DFT results

compound	space group	system	functional	remark	result
CF$_3$COOH bound to hydroxylated α-Al$_2$O$_3$(0001), areal density of bridging OH 15.3/nm²	-	non-dissociative adsorption, θ = 0.73 nm⁻²	r²SCAN+rVV10	not checked against measurements; partly dissociated, with a bond stretched by over 18%	adsorption energy (negative if bound) -1.18 eV
α-quartz SiO2	P3221	B on Si's site next to C on Si's site, charge 0, spin 1/2, about C1 symmetry, nucleus: Si with 4 O at 1.61 to 1.62 Å, 4.08 Å from the atom with the most spin	PBEsol on HSE06 geometries	the isotropic part lacks core polarization	isotropic part of the ²⁹Si hyperfine tensor -3.43 MHz; ²⁹Si anisotropic hyperfine parameter b (with A∥ = a + 2b) -0.81 MHz
amorphous InGaZnO$_4$	-	O atom (bonded to 2 In and 1 Ga; 1.56 Å from the defect) at an O vacancy (charge +2; the missing O was bonded to 1 In, 1 Ga and 1 Zn; nearest metals In at 2.2 Å, Ga at 2.4 Å, Zn at 2.7 Å, Zn at 2.8 Å and In at 3.2 Å)	r2SCAN	not checked against measurements; a learned potential made the glass; without the cell's charged background, about 0.2 eV higher per unit of positive charge; with the core hole its sign may differ	initial-state O 1s binding energy relative to the average for oxygen in the defect-free film 0.38 eV; O 1s binding energy shift without final-state effects, relative to the same atom in the absence of the defect 0.80 eV
the aqueous cleavage of the Si-H bond of SiHF2-H by OH⁻	-	3 further explicit waters, etchant at 1 mol/L, associative path	ωB97M-V/SMD//B3LYP-D4	this method missed its lab check; another path, with a much lower barrier, may be taken instead	gas-phase electronic contribution to ΔG‡ at 25 °C 70.1 kJ/mol; continuum solvation component of the Gibbs free energy barrier at 25 °C 17.3 kJ/mol; zero-point correction to the Gibbs free energy barrier at 25 °C -12.7 kJ/mol; thermal enthalpy component of the free energy barrier at 25 °C -3.8 kJ/mol; −TΔS contribution to ΔG‡ at 25 °C 7.9 kJ/mol
Hf-alloyed anatase TiO$_2$ with 5 Hf on the Ti sublattice per 8 formula units	-	one special quasirandom structure, stress-free, space group P2	HSE06 on r²SCAN+rVV10 geometries	not checked against measurements	calculated band-gap energy 4.53 eV
an antiparallel bilayer of ZrSe2 in AbC AcB stacking	-	under a vertical pressure of 8 GPa, sites lettered from the bottom, anions in capitals	rev-vdW-DF2	not checked against measurements	electrostatic potential jump from the vacuum below to the vacuum above 81.8 mV; rigid-layer shear mode frequency 28.6 cm⁻¹; interlayer breathing mode of rigid layers 66.6 cm⁻¹; ⟨φ⟩_top − ⟨φ⟩_bottom (layer averages of the electrostatic potential at the atoms) 59.6 mV
a-InGaO (In:Ga = 1:1)	-	In atom (neighbours O at 2.13, 2.14, 2.14, 2.15, 2.21 and 2.42 Å; nearest metal Ga at 2.93 Å; 4.98 Å from the defect) at an O vacancy (charge +1; the missing O was bonded to 1 In and 2 Ga; nearest metals Ga at 1.7 Å, In at 1.9 Å, Ga at 2.5 Å, Ga at 3.3 Å and In at 3.4 Å)	r2SCAN	not checked against measurements; a learned potential made the glass; this method's Ga and In couplings were 30 to 70% too small in two measured radicals; the isotropic part lacks core polarization; this form is never the stable one in HSE06	¹¹⁵In Fermi contact hyperfine coupling 56.0 MHz; A$_{min}$(¹¹⁵In) (hyperfine principal value of smallest magnitude) 54.0 MHz; second-strongest principal hyperfine coupling to the indium-115 nucleus 54.3 MHz; principal ¹¹⁵In hyperfine coupling constant of greatest magnitude 59.7 MHz
H interstitial in an amorphous In-Zn mixed oxide (In:Zn = 2:1 by moles of metal)	-	Q = -1, μ$_3$-hydroxo, r(Zn–O) = 2.08, 2.26 Å, r(In–O) = 2.24 Å, shortest r(H···O′) = 1.87 Å	r2SCAN	a learned potential made the glass; this method's wavenumbers just missed their lab check	harmonic O-H stretching frequency 3420 cm⁻¹; bond length d(O-H) 0.980 angstrom; q$_{Bader}$(H) 0.58 e
a shorted capacitor of tetragonal (P4mm) BaTiO3 (001) between Ir-ended IrAl(001) electrodes	-	17 cation planes thick, ending in TiO2, CsCl-type IrAl strained to fit the film, abrupt single-domain model	RPBE on r²SCAN+rVV10 geometries	not checked against measurements; the electrode is strained by up to 6.2%; carriers spilled into the film in r2SCAN+rVV10, so barriers and fields reflect a pinned band edge, not the interface	out-of-plane electric field E$_z$ inside the film (negative if antiparallel to P) -1.4 MV/cm
the reaction CHCHCHCH* + O* → CHCHCHC* + OH* on Ru(0001)	-	-	harmonic transition-state theory on r²SCAN+rVV10//rev-vdW-DF2	the same calculation in rev-vdW-DF2 missed its lab check on barriers	common logarithm of the rate constant of the forward reaction in s⁻¹ per site, at 200 °C and unit coverages -2.6; common logarithm of the rate constant of the forward reaction in s⁻¹ per site, at 300 °C and unit coverages 0.2; common logarithm of the rate constant of the forward reaction in s⁻¹ per site, at 400 °C and unit coverages 2.2; log10 of the site-normalized backward rate constant in s⁻¹ at unit coverages, 300 °C 3.3
diamond cubic Si	-	Ge–N defect pair (Ge$_{\mathrm{Si}}$–N$_{\mathrm{Si}}$), most favourable atomic arrangement for each defect charge	DD-r²SCAN	-	ε(-1/0) − E$_v$ 0.84 eV; d(E$_T$ − E$_V$)/dp, 0/-1 level -16 meV/GPa; pressure derivative of the (0/-1) level depth below the conduction-band minimum -1 meV/GPa
pristine m-HfO$_2$(-111)	-	ordered monolayer of the thiol C18H38S (R-SH → RS* + H*, R = octadecyl, H* on a surface anion), packing density 4.58 molecules/nm², 2 per supercell	BEEF-vdW on rev-vdW-DF2 geometries	this kind of calculation missed its lab check; such changes were mostly too negative; protons moved, so the layer isn't quite the equation's product	work function shift ΔΦ on coating (vacuum-level step, excluding band bending) -0.60 eV
a-In–Ga–Zn–O with cation ratio In:Ga:Zn = 1:3:6	-	Zn atom (bonded to 4 O; 2.95 Å from the defect) at an O vacancy holding one H (charge -1; as H on metal; the missing O was bonded to 1 In and 2 Zn; nearest metals Zn at 1.8 Å, In at 2.1 Å, Zn at 2.8 Å, Zn at 2.8 Å and Zn at 3.0 Å)	r2SCAN	not checked against measurements; a learned potential made the glass; it may ionize in a larger cell; metals trap two of the electrons, and in HSE06 such forms are almost never as stable as charge +1; without the cell's charged background, about 0.2 eV higher per unit of positive charge; with the core hole its sign may differ	initial-state Zn 1s binding energy relative to the average for zinc in the defect-free film -0.04 eV; Zn 1s binding energy shift without final-state effects, relative to the same atom in the absence of the defect 0.09 eV
Co (0001), bare	-	reaction BuPO3H2 → C4H10O3P* + H* (by C-H scission; BuPO3H2 = butylphosphonic acid), surface cell area 1.47 nm²	r²SCAN+rVV10	not checked against measurements	reaction energy to the adsorbed products, relative to the separated reactants -1.42 eV
Si in place of one Mo atom 4.6 Å below the Si-terminated hexagonal MoSi2(10-11) surface	-	-	rev-vdW-DF2	this method missed its lab check on pure metals	Si_Mo defect formation energy with chemical potentials from solid Si and solid Mo 4.12 eV
the gas-phase ion-pair formation e⁻ + ReF2 → ReF⁺ + F⁻ + e⁻	-	-	ωB97M-V//ωB97X-D3(BJ)	not checked against measurements	0 K thermochemical threshold energy 10.22 eV